Calculated properties

r2SCAN+rVV10 predicts that Rh_6 on the (101) face of α-cristobalite SiO₂, single silanol number 4.9 OH/nm² (energetically best mounded or standing shape) (remark: may include a change of the surface itself) has a smallest Rh-Rh separation within the cluster of 2.49 angstrom, a shortest bond length to surface O of 2.30 angstrom, a sum of the Bader charges of the cluster atoms of 0.16 e, a sum of the Hirshfeld spin moments of the cluster atoms of 9.7 μ_B and a cluster–support adhesion energy, E_adh (gas-phase cluster fixed in the adsorbed geometry as reference, positive for binding) of 2.01 eV.

r2SCAN+rVV10 predicts that Rh_3/CH₃–Si(111) (one CH₃ on each top-layer Si atom) (energetically best mounded or standing shape) (remark: may include a change of the surface itself) has a smallest Rh-Rh separation within the cluster of 2.29 angstrom, a shortest bond length to surface H of 1.96 angstrom, a sum of the Bader charges of the cluster atoms of -0.02 e, a sum of the Hirshfeld spin moments of the cluster atoms of 2.9 μ_B and a cluster–support adhesion energy, E_adh (gas-phase cluster fixed in the adsorbed geometry as reference, positive for binding) of 2.03 eV.

r2SCAN+rVV10 predicts that a 4-atom Rh cluster on Ta(110) (lowest flat-lying form) has a smallest Rh-Rh separation within the cluster of 2.83 angstrom, a shortest bond length to surface Ta of 2.46 angstrom, a sum of the Bader charges of the cluster atoms of -3.39 e, a sum of the Hirshfeld spin moments of the cluster atoms of 0.0 μ_B and a cluster–support adhesion energy, E_adh (gas-phase cluster fixed in the adsorbed geometry as reference, positive for binding) of 22.76 eV.

r2SCAN+rVV10 gives a 4-atom Rh cluster on the bare α-MoO₃(010) surface (most stable horizontal arrangement) a smallest Rh-Rh separation within the cluster of 2.54 angstrom, a shortest bond length to surface O of 1.96 angstrom, a sum of the Bader charges of the cluster atoms of 1.67 e, a sum of the Hirshfeld spin moments of the cluster atoms of 0.0 μ_B and a cluster–support adhesion energy, E_adh (gas-phase cluster fixed in the adsorbed geometry as reference, positive for binding) of 7.18 eV.